diffusion of the Si self-interstitial along the coincidence interface of Si-terminated NiSi2(111) with Ta-terminated WC-type TaN(0001), 7:12 coincidence cell, rotation angle 10.9°, TaN strained by -1% and -1% / PBEsol (remark: the same calculation in r2SCAN missed its lab check; an idealized interface; a path might leave an antisite behind) / migration barrier (along [-101]): 1.80 eV / migration barrier (along [1-21]): 1.80 eV